Computed values

Task: estimate the rev-vdW-DF2 result for SiH2(NHtBu)2 adsorbed on Mo(110), with half a layer of O in threefold hollows (2×1) (coverage 0.55 per nm², reacted: split into SiC8H21N2 (on O) and H (on Mo), 1 Si-H bond opened) (remark: not checked against measurements; other products may be lower).
Answer: reactive chemisorption energy, gas-phase reference (negative = exothermic) -2.20 eV

Task: estimate the HSE06-D3//r2SCAN+rVV10 result for hexafluoroacetylacetone (enol) adsorbed on fluorinated monoclinic HfO2(001), with 7.6 bridging F per nm² (coverage 0.95 per nm², reacted: split into C5HO2F6 (on Hf) and H (on O), 1 O-H bond opened) (remark: not checked against measurements; one of several forms of this termination; the surface is metastable, as it has a lower form; other products may be lower).
Answer: reactive chemisorption energy, gas-phase reference (negative = exothermic) -1.46 eV